Computed values

* Cs2LaYZn2Te6 (C2/m), uniaxially strained by +2% along [001]: PBE me* 0.35 m_e
* anhydrite II (CaSO4), uniaxially strained by +1.6% along [100]: LDA me* 0.53 m_e